First-principles data

Formula, Space group, Case, Method, Remark, Formation enthalpy [eV]
trigonal HfZrTi2W8, P3m1, "Vac_Ti[0] (next to 3 Ti, 12 W and 1 Zr), 36-atom supercell, referenced to the pure elements", PBE, -, 5.54
hexagonal Ti4ZnSnN2, P-6m2, "Zn_Sn[0], 32-atom supercell, referenced to the pure elements", LDA, -, -0.45
hcp Os, -, "Vac_Os[0], (0001) biaxial strain ε = +1.5%, 36-atom cell, relative to the pure elements", PBEsol, -, 3.61
rhombohedral MnBi2Te4, R-3m, "Vac_Te[0] (next to 3 Bi), 28-atom supercell, referenced to the pure elements", PBE+D3(BJ), -, 1.52
Rb4GaVF12, P-3m1, "neutral F vacancy (1-fold site), 36-atom cell, from the pure elements", PBEsol, -, 3.09
cubic Na2CdPb, F-43m, "Vac_Pb[0], 32-atom supercell, referenced to the pure elements", PBE+D3(BJ), doubtful: it includes the strain energy of another functional's geometry, 1.22
hexagonal InGaSe2, P-6m2, "H_i[0], 32-atom supercell, referenced to the pure elements", LDA, doubtful: it includes the strain energy of another functional's geometry, 0.89
rhombohedral Al4HfZrC5, R3m, "Vac_C[0] (site 5 of 5), 33-atom supercell, referenced to the pure elements", PET-MAD-S 1.6 (machine-learned potential), -, 0.80
rhombohedral Al2Te3, R3, "Vac_Te[0] (site 3 of 4), supercell of 30 atoms, under aluminum-rich conditions", r2SCAN, doubtful: it includes the strain energy of another functional's geometry, 2.60
tetragonal KLaTi2O6, P4/mmm, "Vac_Ti[0], 40-atom supercell, referenced to the pure elements", vdW-DF, doubtful: it includes the strain energy of another functional's geometry, 14.73
tetragonal HfZr3O8, P-4m2, "Vac_O[0] (site 2 of 4), 48-atom supercell, referenced to the pure elements", PBEsol, -, 6.26
tetragonal Sc2Ni2In, P4/mbm, "Sc_In[0], 30-atom supercell, referenced to the pure elements", MS2, doubtful: it includes the strain energy of another functional's geometry, 0.75
trigonal NbSiC2, P3m1, "Vac_C[0] (next to 4 Nb), 32-atom supercell, referenced to the pure elements", LDA, -, 0.31
orthorhombic TaNb3N4, Imm2, "Vac_N[0] (next to 5 Nb and 1 Ta), 32-atom supercell, referenced to the pure elements", r2SCAN, -, 3.30
Mo2SeTe3, P3m1, "neutral Mo vacancy (next to 3 Se and 3 Te), 24-atom cell, from the pure elements", PBE, doubtful: it includes the strain energy of another functional's geometry, 3.44
alpha-quartz GeO2, P3221, "neutral Ge vacancy, 27-atom cell, Ge-rich", PBEsol, -, 11.92